Computed values

r²SCAN predicts that CaGeO3 (space group C2/c) has an average Ca Bader charge of 1.62 e, an average Ge Bader charge of 2.44 e and an average O Bader charge of -1.36 e.

r²SCAN gives AuNiPdZn3Zr3 (space group P-6) (remark: metallic, and in good metals electrons carry most of the heat) a Pugh's ratio B/G of 2.79, a speed of sound (longitudinal) of 4.78 km/s, a sound velocity v_T (shear mode) of 2.35 km/s, an average elastic wave velocity v_m of 2.64 km/s, a T_Debye of 306 K and a theoretical minimum κ_L of 0.80 W/m·K.

r²SCAN predicts that SrMg4Al (space group Pmma) has a CIELAB lightness L* of 89, a colour parameter a* of -1, a CIE b* of -2 and a CIELAB chroma C* of 2.

r²SCAN predicts that AuZnIn4 (space group P4/mmm) has a per-atom electron population of the occupied Au(5d) states of 9.5, a barycentre of the filled part of the Au 5d band referenced to the Fermi energy of -5.36 eV, a per-atom electron population of the occupied Zn(3d) states of 9.9, a barycentre of the filled part of the Zn 3d band referenced to the Fermi energy of -7.86 eV, a per-atom electron population of the occupied In(5s) states of 1.3 and a barycentre of the filled part of the In 5s band referenced to the Fermi energy of -5.43 eV.

r²SCAN gives A-site-ordered perovskite Cu3O12Ru4Sr a per-atom electron population of the occupied Cu(3d) states of 9.2, a barycentre of the filled part of the Cu 3d band referenced to the Fermi energy of -3.23 eV, a per-atom electron population of the occupied Ru(4d) states of 6.0, a barycentre of the filled part of the Ru 4d band referenced to the Fermi energy of -3.76 eV, a per-atom electron population of the occupied O(2p) states of 4.9 and a barycentre of the filled part of the O 2p band referenced to the Fermi energy of -5.03 eV.

r²SCAN predicts that AsCr2N (space group Pmmn) has a Fermi-level DOS projected onto Cr 3d orbitals (per eV per Cr atom) of 0.24, a Fermi-level DOS projected onto As 4s orbitals (per eV per As atom) of 0.005, a Fermi-level DOS projected onto As 4p orbitals (per eV per As atom) of 0.057 and a Fermi-level DOS projected onto N 2p orbitals (per eV per N atom) of 0.032.

r²SCAN gives CsCuRuF6 (space group C2/c) an energy above the ground-state hull of 26 meV atom⁻¹, a cohesive energy per atom of 3.97 eV/atom and a mass density of 4.75 g cm⁻³.

r²SCAN gives Ca2Mg3Au9 (space group C222) an ε″ (interband, 0.5 eV) of 56, an ε″ (interband, 0.75 eV) of 35, an ε″ (interband, 1 eV) of 36, an ε″ (interband, 1.25 eV) of 32, an ε″ (interband, 1.5 eV) of 27 and an ε″ (interband, 2 eV) of 19.

r2SCAN+U gives CoNiO6Pu (space group P-31c) a size of the Co NMR quadrupolar coupling C_Q of 28.9 MHz, a highest zero-field quadrupole resonance frequency of the Co nuclei of 6.19 MHz, an electric field gradient (EFG) V_zz at oxygen nuclei of -8.03 ×10²¹ V/m², a quadrupole asymmetry parameter for oxygen of 0.28, a size of the O NMR quadrupolar coupling C_Q of 4.97 MHz and a highest zero-field quadrupole resonance frequency of the O nuclei of 1.47 MHz.

r2SCAN+rVV10 gives SrCmI4 (space group C2/c) a volume per atom of 37.2 Å3/atom.

r2SCAN+U+rVV10 predicts that RbCrSn2Cl8 (space group P-1) has a VB1–VB2 splitting in the spin channel of the VBM of 0.09 eV.

r2SCAN+rVV10 predicts that AuSbSr (space group P6_3/mmc) has a shear modulus of elasticity of 32.8 GPa, a Young's modulus of elasticity of 82.6 GPa, a Poisson's ratio of 0.26, a mass density of 8.13 g cm⁻³, a bulk modulus under hydrostatic loading of 51.7 GPa and an A^U of 0.58.

r²SCAN gives AsPd3Sr (space group P4/nmm) a CIELAB lightness L* of 76, a colour parameter a* of -3, a CIE b* of 6 and a CIELAB chroma C* of 6.

r²SCAN gives Y2Co2In (space group C2/c) an average Y Bader charge of 1.53 e, an average Co Bader charge of -1.12 e and an average In Bader charge of -0.82 e.

r2SCAN+rVV10 gives AuBi8Pt2 (space group C2/m) an average Pt Bader charge of -0.84 e, an average Au Bader charge of -0.53 e and an average Bi Bader charge of 0.28 e.

r²SCAN predicts that Al2IrLa (space group R-3m) has a Re ε_r at 633 nm wavelength of -2.3 and an imaginary part of the dielectric function at 633 nm of 11.

r²SCAN predicts that CuGe2MgO6 (space group C2/c) has a shortest Ge–O bond length of 1.70 Å, a shortest Cu–O bond length of 1.95 Å and a shortest Mg–O bond length of 1.99 Å.

r2SCAN+SOC gives Br2F4KV (space group C2/m) a valence-band spin splitting Δ_v of 0.00 meV, a linear-in-k valence-band spin-splitting parameter of 0.00 eV Å, a spin-orbit-induced spin splitting in the conduction band of 0.00 meV and a spin-splitting parameter α of the conduction band of 0.00 eV Å.

r²SCAN gives Mg2Zr7 (space group P-31m) an electric field gradient (EFG) V_zz at magnesium nuclei of -1.07 ×10²¹ V/m², a quadrupole asymmetry parameter for magnesium of 0.00, a size of the Mg NMR quadrupolar coupling C_Q of 5.14 MHz and a highest zero-field quadrupole resonance frequency of the Mg nuclei of 1.54 MHz.

r²SCAN gives LaAuH (space group P4/nmm) a small-sphere absorption in water over the 400–700 nm range of 17 μm²/μm³ and a small-sphere absorption in water over the 700–1350 nm range of 9.2 μm²/μm³.

r²SCAN gives In6SrZn (space group P4/mmm) an ε″ (interband, 0.5 eV) of 71, an ε″ (interband, 0.75 eV) of 48, an ε″ (interband, 1 eV) of 40, an ε″ (interband, 1.25 eV) of 28, an ε″ (interband, 1.5 eV) of 29 and an ε″ (interband, 2 eV) of 25.

r²SCAN gives CrNiPtRh (space group Pmmm) a shear modulus of elasticity of 116 GPa, a Young's modulus of elasticity of 295 GPa, a Poisson's ratio of 0.27, a mass density of 12.8 g cm⁻³, a bulk modulus under hydrostatic loading of 212 GPa and an A^U of 0.38.

r²SCAN predicts that Pd2RhTe2 (space group Ibam) has an unscreened plasma energy of the conduction electrons of 3.63 eV, a smallest principal Drude plasma energy ħω_p of 3.26 eV, a ħω of the lowest plasmon of 17.81 eV, a plasmonic FOM (−Re ε/Im ε) at 633 nm of 0.01, a fraction of incident sunlight absorbed by an opaque specimen of 42 % and a luminous transmittance of a 10 nm thick film of 22 %.

r²SCAN gives AgBi2In8 (space group C2/m) (remark: metallic, and in good metals electrons carry most of the heat) a Pugh's ratio B/G of 6.98, a speed of sound (longitudinal) of 2.32 km/s, a sound velocity v_T (shear mode) of 0.81 km/s, an average elastic wave velocity v_m of 0.92 km/s, a T_Debye of 90 K and a theoretical minimum κ_L of 0.24 W/m·K.